First-principles data

Crystal; Symmetry; System; Theory; Remark; Result; experiment
hexagonal Ga3Nb2Pt; P6_3/mmc, hexagonal; -; r2SCAN+rVV10; -; density of states N(E) averaged over approximately E_F ± 0.4 eV 0.346 states/eV per atom; -
Zn8SeTe7; P3m1; neutral H interstitial, 48-atom cell, from the pure elements; HSE06; doubtful: it includes the strain energy of another functional's geometry; formation enthalpy 2.49 eV; -
monoclinic In3NPSb; Cm, monoclinic; neutral Sb-on-P antisite (site 2 of 2), simulation box of 36 atoms; PBEsol; -; density of states N(E) averaged over approximately E_F ± 0.4 eV 0.163 states/eV per atom; -
rhombohedral BiMgO6Rh2; R3, rhombohedral; neutral Rh monovacancy (site 1 of 2), simulation box of 40 atoms; r2SCAN; doubtful: the average over energy may be far from the value at the Fermi level itself, and can even change the other way; density of states N(E) averaged over approximately E_F ± 0.4 eV 0.246 states/eV per atom; -
trigonal MgPb3S6Sn2; P3m1, trigonal; -; MS0; -; calculated occupied-unoccupied gap 0.157 eV; -
orthorhombic CoNi4Pd; Cmmm, orthorhombic; -; EAM (force field); -; volume per atom 11.7 A^3/atom; -
tetragonal CaGeTa; P4/nmm, tetragonal; neutral Ta monovacancy, simulation box of 24 atoms; BEEF-vdW; -; density of states N(E) averaged over approximately E_F ± 0.4 eV 0.698 states/eV per atom; -
monoclinic Hf2NiSi2; C2/m, monoclinic; -; PBEsol; doubtful: the average over energy may be far from the value at the Fermi level itself, and can even change the other way; density of states N(E) averaged over approximately E_F ± 0.4 eV 0.492 states/eV per atom; -
rhombohedral La3OSc; R-3m, rhombohedral; N dopant on an O site, on 1 of 7 sublattice sites; LDA; -; density of states N(E) averaged over approximately E_F ± 0.4 eV 0.991 states/eV per atom; -
Pt2Si; I4/mmm; Pb substituting for Si, 1 in 8; r2SCAN+SOC; -; density of states N(E) averaged over approximately E_F ± 0.4 eV 0.269 states/eV per atom; -
monoclinic BLa2Pd6Sn; C2/m, monoclinic; -; r2SCAN; -; density of states N(E) averaged over approximately E_F ± 0.4 eV 0.462 states/eV per atom; -
rhombohedral GeSbSe3; R-3, rhombohedral; -; HSE06+D3(BJ); -; calculated energy gap 0.39 eV; -
orthorhombic Ag2GeSnTe4; Fmm2, orthorhombic; neutral Sn monovacancy, 32-atom host supercell, chemical potentials taken from the elemental phases; BEEF-vdW; doubtful: it includes the strain energy of another functional's geometry; formation enthalpy 0.66 eV; -
hexagonal InNiY; P-62m, hexagonal; -; optPBE-vdW; -; density of states N(E) averaged over approximately E_F ± 0.4 eV 0.711 states/eV per atom; -
tetragonal AlCo2Hf2Pt2Zn; P-4m2, tetragonal; Cu dopant on a Zn site, on 1 of 4 sublattice sites; PBEsol; doubtful; net spin magnetisation per cell 9.093 μB; -
Hf2TaAg; Ama2; -; r2SCAN; -; "mass density 13.83 g/cm3; mean nearest-neighbor separation 2.750 angstrom; cell length a 5.386 angstrom; b-axis lattice constant 7.611 angstrom; c 7.569 angstrom; mean bond length at the Ta site for 14-fold coordination 3.116 angstrom"; -
monoclinic AgCaSr; C2/m, monoclinic; -; PET-OMat-S (machine-learned potential); -; "G_H 10.50 GPa; E_Hill 27.09 GPa; Poisson's ratio (Hill) 0.291; longitudinal sound velocity v_l (polycrystalline) 3.114 km/s; S-wave velocity of the polycrystalline material 1.692 km/s; Θ_D (elastic) 170.9 K"; -
rhombohedral Au4Ca3; R-3, rhombohedral; Ga dopant on an Au site (site 1 of 3), on 1 of 16 sublattice sites; HISS; -; density of states N(E) averaged over approximately E_F ± 0.4 eV 0.359 states/eV per atom; -
Ti8C2N3; C2/m; neutral N vacancy (site 2 of 2), 26-atom cell; HSE06; -; density of states N(E) averaged over approximately E_F ± 0.4 eV 0.428 states/eV per atom; -
trigonal Al5As4GaP2; P3m1, trigonal; neutral Al monovacancy (site 4 of 5), simulation box of 48 atoms; HSE06; doubtful: the moment doesn't fit the electron count, so bands are partly filled on this k-mesh; "calculated largest energy gap near the Fermi level 0.980 eV; calculated occupied-unoccupied gap 0.000 eV; net spin magnetisation per cell 1.5 μB; highest spin moment of any atom 0.293 μB"; -
orthorhombic thallium manganese chloride; Pnma, orthorhombic; -; r2SCAN+rVV10; -; highest spin moment of any atom 4.518 μB; TlMnCl3 (phase not stated): ordered moment = 4.7 μB (for Mn, 4.2 K, neutron diffraction)
hexagonal AlC2Nb4P; P-6m2, hexagonal; -; PBEsol; -; "c33 319.0 GPa; c44 171.8 GPa; Poisson's ratio (Hill) 0.236; longitudinal sound velocity v_l (polycrystalline) 7.463 km/s; S-wave velocity of the polycrystalline material 4.387 km/s; Θ_D (elastic) 602.5 K"; -
cubic GeNiRh; F-43m, cubic; -; HSE06; -; "Poisson's ratio (Hill) 0.355; longitudinal sound velocity v_l (polycrystalline) 5.413 km/s; S-wave velocity of the polycrystalline material 2.565 km/s; Θ_D (elastic) 355.0 K"; -
Sc5SiSe4; I4/m; -; LDA; -; volume per atom 19.4 A^3/atom; -